DFT results

hybrid DFT (HSE06) predicts that H_i in a melt-quenched a-InGaZnO4 model, dT/dt = -3 K/ps during the quench (mean of 4 sites, hydroxyl O bonded to 1 In + 2 Zn, EF = E_CBM, relative to ½H2) (remark: a learned potential made the glass; not checked against measurements) has an E_f (q = +1) of -0.72 eV.
PBEsol ΔSCF on r2SCAN+rVV10 geometries predicts that an O atom (bonded to 2 H, and to Cu of the surface) of intact adsorbed H2O on clean Cu(111) (surface coverage 1.14 nm⁻²) has an O 1s BE (vs. EF, one-point calibration to experiment) of 533.10 eV.
RPBE predicts that a single Cu adatom on Ir(111) (remark: the same calculation in r2SCAN+rVV10 missed its lab check on barriers) has a hopping barrier along the easiest diffusion direction of 0.135 eV.
HSE06 on r2SCAN geometries predicts that an O atom (bonded to 3 In and 1 Ga at 1.93 to 2.22 Å) in amorphous oxide of In and Ga in the atomic ratio 3:1 (quenched structure 3, no defects) (remark: such values missed their lab check; a learned potential made the glass) has an oxygen-17 quadrupolar coupling C_Q of -3.66 MHz.